We ran HSE on Ti$_{2}$VSi$_{3}$(010) (space group No. 38) (5.6 Å thin film) and found that its workfunction is 4.5 eV.

When Ba$_{2}$AgO$_{4}$(001) (space group No. 139) (19.3 Å thin film) is calculated with HSE12s, the workfunction is 3.7 eV.

We ran r2SCAN+SOC on RuIr$_{2}$Si$_{2}$(10$\bar{1}$1) (space group No. 164) (11.4 Å thin film) and found that its workfunction is 4.9 eV.

We ran EV93 on the (110) surface of In6AsSb5 (space group Amm2) (8.4 Å film) and found that its workfunction is 3.6 eV.

When Zr$_{2}$PtSi$_{2}$(100) (space group No. 71) (5.7 Å thin film) is calculated with HSE12, the workfunction is 4.1 eV.

When a (100) thin film of W$_{3}$MoC$_{4}$ (~7 Å thick ({11-20} of the parent hexagonal lattice), outermost Mo replaced by V) is calculated with LDA, the workfunction is 4.4 eV.

We ran HSE on the (110) surface of TbPd2Sn (space group Fm-3m) (4.7 Å film) and found that its workfunction is 3.1 eV.

We ran GGA-PBEsol on a (010) thin film of Ca$_{6}$Pt$_{5}$Ag (~7 Å thick ({110} of the parent cubic lattice), outermost Ca replaced by Sr) and found that its workfunction is 2.6 eV.

We ran HSE on BaCaPt(100) (space group No. 129) (4.7 Å thin film) and found that its workfunction is 2.2 eV.

We ran LDA on the (010) surface of Ag2GaS3 (space group Cc) (12.0 Å film) and found that its workfunction is 6.1 eV.

When a (11$\bar{2}$0) thin film of NiAuSnSb (around 10 Å in thickness, indices relative to the ordered structure's axes, outermost Sn exchanged for Pb) is calculated with HSEsol, the workfunction is 4.5 eV.

When Ir$_{5}$Co$_{4}$(100) (space group No. 139) (7.8 Å thin film) is calculated with HSE (remark: not the ground state), the workfunction is 4.3 eV.

We ran GGA-PBEsol on Ca$_{3}$WN$_{3}$(0001) (space group No. 176) (7.5 Å thin film) and found that its workfunction is 2.7 eV.

When the (100) surface of Ag8Sn3 (space group C2/m) (13.6 Å film) is calculated with GGA-PBEsol, the workfunction is 4.3 eV.

When the (10-10) surface of RhZn2Al6 (space group P-62m) (18.4 Å film) is calculated with mBEEF, the workfunction is 4.6 eV.

We ran GGA-PBEsol on Al$_{8}$Si(101) (space group No. 139) (7.2 Å thin film) and found that its workfunction is 4.2 eV.

We ran r²SCAN on a (001) thin film of Ir$_{2}$NiGe$_{4}$ (around 11 Å in thickness, indices relative to the ordered structure's axes, outermost Ir exchanged for Co) and found that its workfunction is 4.6 eV.

We ran GGA-PBEsol on In$_{3}$Sb$_{2}$(10$\bar{1}$0) (space group No. 164) (12.7 Å thin film) and found that its workfunction is 4.3 eV.

When TaMnFeSn(110) (space group No. 216) (12.9 Å thin film) is calculated with r²SCAN, the workfunction is 4.5 eV.

When Ca$_{4}$Ag$_{2}$Ga(10$\bar{1}$1) (space group No. 166) (13.1 Å thin film) is calculated with GGA-PBEsol, the workfunction is 2.7 eV.

We ran GGA-PBEsol on a (110) thin film of SrLa$_{4}$Ag$_{5}$ (around 8 angstroms thick, outermost silver swapped out for zinc) and found that its workfunction is 3.0 eV.

When the (101) surface of Ba2Ag (space group I4/mmm) (11.7 Å film) is calculated with r2SCAN+rVV10, the workfunction is 2.4 eV.

When the (101) surface of Hf3Ru2Pd (space group P4/mmm) (12.1 Å film) is calculated with r²SCAN, the workfunction is 3.7 eV.

When ThAu$_{2}$Si$_{2}$(100) (space group No. 139) (4.3 Å thin film) is calculated with HSE, the workfunction is 4.1 eV.